First-principles data

rhombohedral CuIn (R-3m), constrained to the AuIn lattice / DFT-PBEsol / DOS within ~0.2 eV of EF 0.429 states/eV per atom
monoclinic LaScTiBiO6 (Pm) / DFT (LDA) (remark: doubtful) / DOS within ~0.2 eV of EF 0.043 states/eV per atom
B32 LiGa / WC (remark: doubtful) / DOS within ~0.2 eV of EF 0.133 states/eV per atom
HfNbSe4, two-dimensional (2D) nanosheet / SCAN (remark: doubtful) / DOS within ~0.2 eV of EF 0.369 states/eV per atom
niobium diselenide, two-dimensional (2D) nanosheet / WC / DOS within ~0.2 eV of EF 0.871 states/eV per atom
orthorhombic ordered TaAs0.5P0.5 (Imm2) / DFT-PBE / DOS within ~0.2 eV of EF 0.139 states/eV per atom
cubic LiCoAl2 (Fm-3m) / DFT-PBE / DOS within ~0.2 eV of EF 0.557 states/eV per atom / avg. Fermi velocity vF 5.176 10⁵ m/s / Voigt–Reuss–Hill shear modulus 70.01 GPa / polycrystalline Young's modulus (Hill) 173.1 GPa / elastic stiffness constant C11 160.4 GPa / elastic stiffness constant C12 83.68 GPa
AgAuNi4Sn4 (Pm), +1.2% uniaxial strain along [010] / DFT (LDA) / DOS within ~0.2 eV of EF 0.362 states/eV per atom / total energy per atom referenced to zero strain 0.941 meV/atom / uniaxial stress σ (positive in tension) 1.430 GPa
trigonal ordered W0.5Mo0.5N (P-3m1), P = 8 GPa / AM05 / DOS within ~0.2 eV of EF 0.417 states/eV per atom / avg. Fermi velocity vF 7.734 10⁵ m/s
hexagonal GeCdSeTe (P-6m2), constrained to the GeZnSeTe lattice / DFT (LDA) / DOS within ~0.2 eV of EF 0.576 states/eV per atom
trigonal SnMoS4 (P3m1) / rev-vdW-DF2 / DOS within ~0.2 eV of EF 0.239 states/eV per atom
AuNiPdGe (P3m1) / DFT (LDA) / DOS within ~0.2 eV of EF 0.616 states/eV per atom
KSe4Cl (F-43m), at 4.5 GPa / PBE+D3(BJ) / DOS within ~0.2 eV of EF 0.978 states/eV per atom
tetragonal LaCoPtSi2 (I-4m2) / DFT (r2SCAN) / DOS within ~0.2 eV of EF 0.453 states/eV per atom / spin polarization near the Fermi level 16.41 % / maximum local spin moment 1.246 Bohr magnetons
Mn2InB2 (Cmmm), on the lattice of Mn2AlB2 / DFT-PBE / DOS within ~0.2 eV of EF 0.689 states/eV per atom
hexagonal TaMoSe4 (P-6m2) / r2SCAN+rVV10 / DOS within ~0.2 eV of EF 0.407 states/eV per atom